Simulation summary

Formula	Case	Theory	Remark	Optical permittivity perpendicular to c	Optical permittivity along c
w-Al0.67Sc0.33N:La with La at 16.7% of cation sites	(0001) film, biaxial strain ε = +1%, one quasi-random cation arrangement in an Al24Sc16La8N48 cell	DFT (LDA)	the same calculation in r2SCAN+rVV10 missed its lab check	6.41	6.59
w-ZnO:Mg with Mg at 75% of cation sites	fully relaxed, single Mg36Zn12O48 SQS	DFT-PBEsol	the same calculation in r2SCAN+rVV10 missed its lab check	3.35	3.45
Ca/Hf co-substituted wurtzite Al0.75Sc0.25N with cation-site fractions of 8.33% Ca and 8.33% Hf	fully relaxed, single Al28Sc12Hf4Ca4N48 SQS	DFT-PBEsol	the same calculation in r2SCAN+rVV10 missed its lab check	5.60	5.94
w-Al0.75Sc0.25N:Gd with Gd at 4.17% of cation sites	fully relaxed, single Al34Sc12Gd2N48 SQS	DFT-PBEsol	the same calculation in r2SCAN+rVV10 missed its lab check	5.39	5.62
wurtzite GaN with hafnium substituted on 18.8% of cation sites and a compensating cation-vacancy concentration of 6.25% of cation sites	fully relaxed, single Ga36Hf9N48 SQS	DFT (LDA)	the same calculation in r2SCAN+rVV10 missed its lab check	6.10	6.31
wurtzite Al0.83Sc0.17N with compensating vacancies on 2.08% of the cation sites and compensating vacancies on 2.08% of the N sites	stress-free, one quasi-random Al39Sc8N47 cell	DFT-PBEsol	the same calculation in r2SCAN+rVV10 missed its lab check	5.12	5.37
w-Al0.83Sc0.17N:La with La at 12.5% of cation sites	fully relaxed, single Al34Sc8La6N48 SQS	DFT-r2SCAN	the same calculation in r2SCAN+rVV10 missed its lab check	5.28	5.44
wurtzite GaN with Li on 4.17% of the cation sites and Si on 8.33% of the cation sites	stress-free, one quasi-random Ga42Si4Li2N48 cell	DFT (LDA)	the same calculation in r2SCAN+rVV10 missed its lab check	5.53	5.69
Zn/Ge co-substituted wurtzite GaN with cation-site fractions of 16.7% Zn and 16.7% Ge	fully relaxed, single Ga32Zn8Ge8N48 SQS	DFT-PBEsol	the same calculation in r2SCAN+rVV10 missed its lab check	6.25	6.47
Mg/Hf co-substituted wurtzite GaN with cation-site fractions of 25% Mg and 25% Hf	fully relaxed, single Ga24Mg12Hf12N48 SQS	r²SCAN+rVV10	this method missed its lab check	5.57	5.79
w-AlN:Sc with Sc at 33.3% of cation sites	(0001) film, biaxial strain ε = +1%, one quasi-random cation arrangement in an Al32Sc16N48 cell	DFT-PBEsol	the same calculation in r2SCAN+rVV10 missed its lab check	5.42	5.77
wurtzite GaN with Sb on 4.17% of the cation sites	stress-free, one quasi-random Ga46Sb2N48 cell	DFT-r2SCAN	the same calculation in r2SCAN+rVV10 missed its lab check	5.77	5.96